Computed values

| crystal | symmetry | case | functional | remark | result |
|---|---|---|---|---|---|
| GaAl4N2As3 | I-4m2, no. 119 | - | DFT-HSE06 | - | energy of formation -0.57 eV/atom |
| MnRu3Sn8 | P422, no. 89 | - | mBEEF | doubtful: it includes the strain energy of another functional's geometry | energy of mixing from MnSn2 and RuSn2 in the I4/mcm structure -39.06 meV/atom |
| IrPt5 | P2/m | - | optB86b-vdW | - | density of states within about 0.4 eV of the Fermi level 1.462 states/eV per atom |
| MgAl4As4Se | R3m, no. 160 | - | DFT (LDA) | - | energy of formation -0.60 eV/atom |
| CdZn2SeTe2 | P2, no. 3 | - | DFT-HSE06 | - | volume 26.0 Å³/atom |
| SrCu3S3O | Pm, no. 6 | - | MACE-MPA-0 (machine-learned potential) | - | energy of formation -0.69 eV/atom |
| NiO2F2 | P-1 | - | r2SCAN+rVV10 | doubtful | hole mass (harmonic mean over directions) 3.950 m_e |
| CaCu4P2 | R-3m | on the lattice of CaCu4As2 | MACE-MPA-0 (machine-learned potential) | - | lowest optical phonon at the zone centre (negative if imaginary) 48.23 cm⁻¹ |
| wurtzite ZnS | P63mc, no. 186 | +1.5% shear deformation between [0001] and [1-100] | SG4 | - | energy relative to the unstrained cell 0.376 meV/atom; shear stress 0.408 GPa |
| ZnCdGa4O8 | C2/m | - | DFT-r2SCAN | without LO-TO splitting | top optical phonon 701 cm-1 |
| WSiC2 | R3m, no. 160 | - | PET-MAD-S 1.6 (machine-learned potential) | - | volume 11.4 Å³/atom |
| Sr6ZrO8 | Fm-3m | at 2 GPa | DFT (LDA) | - | calculated smallest direct gap 3.761 eV |